monoclinic ZrO2 (P21/c), C on O's site next to Si on Zr's site, charge -1, spin 1/2, on the O site with 4 Zr at a mean 2.21 Å, about C1 symmetry, nucleus: Zr with 6 O at 2.07 to 2.31 Å and 1 C at 2.57 Å, 2.57 Å from the atom with the most spin by PBEsol on HSE06 geometries (remark: this charge is never the stable one; the isotropic part is numerically unsure by about 3 MHz; the isotropic part lacks core polarization) => isotropic ⁹¹Zr hyperfine coupling a -10.0 MHz